* Ti4InBiN2 (titanium indium bismuth nitride) [P-6m2]: DFT (r2SCAN) reflectance (λ = 450 nm) 51 %, reflectance (λ = 550 nm) 51 %, reflectance (λ = 633 nm) 57 %, reflectance (λ = 650 nm) 58 %
* Ba2BiO4 (barium bismuth oxide) [P1]: DFT (r2SCAN) modulus of elasticity in shear 39.9 GPa, E-modulus 104 GPa, lateral contraction ratio ν 0.31, ρ 7.02 g/cm^3, B 89.2 GPa, universal elastic anisotropy index 0.24